Computed values

| Formula | Symmetry | System | Functional | Result |
|---|---|---|---|---|
| lead iodide (PbI2) | Cmce | free-standing 2D crystal, 4-layer | rSCAN | electron affinity 3.78 eV |
| layered lithium cobalt oxide | - | Sn at the Co position (Sn_Co), doped at 1 in 13, biaxially strained by +2% in the (0001) plane | DFT-PBE | substitution energy 0.23 eV |